DFT results

Q: What does MACE-MPA-0+D3(BJ) (machine-learned potential) give for Cd₄Zn₄Se₇Te in P3m1 (applied [112̄0]–[0001] shear of +6.75%)?
A: The E(ε) − E(0) is 3.647 meV atom⁻¹ and the shear stress τ is 0.610 GPa.

Q: What does HSE06 give for AgCu₂In₅ in Cm (under biaxial strain of -2.4% in the (001) plane) (remark: doubtful)?
A: The E(ε) − E(0) is 6.566 meV atom⁻¹.